Calculated properties

Compound	System	Theory	Remark	Result
hydroxylated monoclinic HfO2(-111), with 2.3 terminal OH and 2.3 bridging OH per nm²	Cl atom (bonded to B; accepting an H bond from O) of intact adsorbed BCl3, coverage 0.76 per nm²	r2SCAN+rVV10	a bond of the surface opens	bonded Cl–B distance 1.83 Å; H-bond distance as acceptor, measured to the H on the donor O 2.59 Å; height relative to the topmost heavy atom of the surface before adsorption 2.0 Å
bare Ir(111) slab	Cl atom (in BCl2; bonded to B, and to Ir of the surface) of the adsorbed product of the step BCl3 → BCl2* + Cl*, θ = 0.98 nm⁻²	r2SCAN+rVV10	the product may have lower forms	bonded Cl–B distance 1.93 Å; adsorbate–surface Cl–Ir bond length 2.46 Å; height relative to the topmost heavy atom of the surface before adsorption 2.5 Å